Compound & Symmetry & Theory & Result \\
\hline
Na5(N3)Cl4 & #12 & DFT (r2SCAN) & density 2.08 g/cm³; energy above competing phases 42 meV/atom; cohesive energy 3.48 eV/atom \\
TlAc2I2 & #164 & vdW-DF-cx & density 7.25 g/cm³; energy above competing phases 67 meV/atom; states at Fermi level 0.47 per eV per atom \\
KSmMo2O8 & I-4 & DFT (r2SCAN) & density 5.01 g/cm³; energy above competing phases 15 meV/atom \\
Pd6As2P & #139 & DFT (r2SCAN) & density 9.55 g/cm³; cohesive energy 4.10 eV/atom; states at Fermi level 0.502 per eV per atom \\